LiY2FeO6 (R-3) / r2SCAN+U shifted to the HSE06 gap / n∞ 2.48 / high-frequency relative permittivity 6.17 / refractive index n (λ = 589 nm) 2.74 / long-wavelength refractive-index anisotropy 0.015 / birefringence value (Δn) at λ = 589 nm 0.033 / absorption threshold for vertical transitions at α = 1 μm⁻¹ 2.73 eV
Na2MnNp2S6 (C2/m) / r2SCAN shifted to the HSE06 gap / n∞ 2.35 / high-frequency relative permittivity 5.53 / refractive index n (λ = 589 nm) 2.89 / long-wavelength refractive-index anisotropy 0.329 / birefringence value (Δn) at λ = 589 nm 1.147 / absorption threshold for vertical transitions at α = 1 μm⁻¹ 2.09 eV
Bi2SnS4 (Pnma) / r2SCAN shifted to the HSE06 gap + spin-orbit coupling / n∞ 4.02 / high-frequency relative permittivity 16.2 / refractive index n (λ = 589 nm) 4.54 / long-wavelength refractive-index anisotropy 0.396 / birefringence value (Δn) at λ = 589 nm 0.491 / absorption threshold for vertical transitions at α = 1 μm⁻¹ 0.92 eV
CuZnPdF6 (P-31c) / r2SCAN shifted to the HSE06 gap / n∞ 1.64 / high-frequency relative permittivity 2.69 / refractive index n (λ = 589 nm) 1.67 / long-wavelength refractive-index anisotropy 0.035 / birefringence value (Δn) at λ = 589 nm 0.036 / Abbe coefficient 30
AgMnIO6 (P312) / r2SCAN shifted to the HSE06 gap / n∞ 2.34 / high-frequency relative permittivity 5.47 / refractive index n (λ = 589 nm) 2.62 / long-wavelength refractive-index anisotropy 0.136 / birefringence value (Δn) at λ = 589 nm 0.167 / absorption threshold for vertical transitions at α = 1 μm⁻¹ 2.40 eV
K3SnF7 (Cm) / r2SCAN shifted to the HSE06 gap / n∞ 1.40 / high-frequency relative permittivity 1.97 / refractive index n (λ = 589 nm) 1.41 / long-wavelength refractive-index anisotropy 0.005 / birefringence value (Δn) at λ = 589 nm 0.005 / Abbe coefficient 91
LiN2HO6 (C2/c) / r2SCAN shifted to the HSE06 gap / n∞ 1.60 / high-frequency relative permittivity 2.56 / refractive index n (λ = 589 nm) 1.62 / long-wavelength refractive-index anisotropy 0.342 / birefringence value (Δn) at λ = 589 nm 0.366 / Abbe coefficient 38
Li3Ni2Fe2O8 (P-1) / r2SCAN+U shifted to the HSE06 gap / n∞ 2.51 / high-frequency relative permittivity 6.29 / refractive index n (λ = 589 nm) 3.00 / long-wavelength refractive-index anisotropy 0.344 / birefringence value (Δn) at λ = 589 nm 0.820 / absorption threshold for vertical transitions at α = 1 μm⁻¹ 1.72 eV
HfSnCl6 (P-31c) / r2SCAN+rVV10 shifted to the HSE06 gap / n∞ 1.97 / high-frequency relative permittivity 3.88 / refractive index n (λ = 589 nm) 2.05 / long-wavelength refractive-index anisotropy 0.125 / birefringence value (Δn) at λ = 589 nm 0.158 / Abbe coefficient 17
Rb2N2Se (C2/c) / r2SCAN+rVV10 shifted to the HSE06 gap / n∞ 2.04 / high-frequency relative permittivity 4.15 / refractive index n (λ = 589 nm) 2.35 / long-wavelength refractive-index anisotropy 0.031 / birefringence value (Δn) at λ = 589 nm 0.024 / absorption threshold for vertical transitions at α = 1 μm⁻¹ 2.68 eV
Ce(IO3)2F2 (Pna21) / r2SCAN shifted to the HSE06 gap / n∞ 2.05 / high-frequency relative permittivity 4.21 / refractive index n (λ = 589 nm) 2.17 / long-wavelength refractive-index anisotropy 0.126 / birefringence value (Δn) at λ = 589 nm 0.169 / Abbe coefficient 8.4
Rb2NbBr6 (I4/mmm) / r2SCAN+rVV10 shifted to the HSE06 gap / n∞ 1.97 / high-frequency relative permittivity 3.90 / refractive index n (λ = 589 nm) 2.07 / long-wavelength refractive-index anisotropy 0.093 / birefringence value (Δn) at λ = 589 nm 0.126 / absorption threshold for vertical transitions at α = 1 μm⁻¹ 1.71 eV
Li2SrGeTe4 (I-42m) / r2SCAN+rVV10 shifted to the HSE06 gap / n∞ 2.66 / high-frequency relative permittivity 7.07 / refractive index n (λ = 589 nm) 3.02 / long-wavelength refractive-index anisotropy 0.092 / birefringence value (Δn) at λ = 589 nm 0.132 / absorption threshold for vertical transitions at α = 1 μm⁻¹ 2.00 eV
Y2CBr2 (P-3m1) / r2SCAN+rVV10 shifted to the HSE06 gap / n∞ 2.58 / high-frequency relative permittivity 6.66 / refractive index n (λ = 589 nm) 2.55 / long-wavelength refractive-index anisotropy 0.273 / birefringence value (Δn) at λ = 589 nm 0.074 / absorption threshold for vertical transitions at α = 1 μm⁻¹ 1.65 eV
Ba3BiPu2O9 (P-3m1) / r2SCAN shifted to the HSE06 gap / n∞ 2.27 / high-frequency relative permittivity 5.16 / refractive index n (λ = 589 nm) 2.45 / long-wavelength refractive-index anisotropy 0.013 / birefringence value (Δn) at λ = 589 nm 0.003 / absorption threshold for vertical transitions at α = 1 μm⁻¹ 2.45 eV
Ba2CeReO6 (C2/m) / r2SCAN+U shifted to the HSE06 gap / n∞ 2.63 / high-frequency relative permittivity 6.93 / refractive index n (λ = 589 nm) 3.13 / long-wavelength refractive-index anisotropy 0.104 / birefringence value (Δn) at λ = 589 nm 1.426 / absorption threshold for vertical transitions at α = 1 μm⁻¹ 1.50 eV